r2SCAN meta-GGA run on Ni at the Σ3 (112)[1-10] symmetric tilt grain boundary in fcc Cu, substituting for Cu 3.2 Å from the boundary plane, one solute atom per 0.63 nm² (remark: this method missed its lab check) finished: segregation energy from a substitutional site in bulk Cu (negative if bound) = 0.00 eV